We ran r²SCAN on copper magnesium indium fluoride (CuMgInF$_{6}$) (space group P4$_{2}$nm) and found that its ω$_{p}$ is 0.57 eV, its v$_{F}$,rms is 1.35 ×10⁵ m/s, its ρ·λ is 333 ×10⁻¹⁶ Ω m², its smallest principal plasma frequency is 0.55 eV, its ω$_{p}$,max is 0.59 eV and its figure of merit ρλ along the optimal transport axis is 291 ×10⁻¹⁶ Ω m².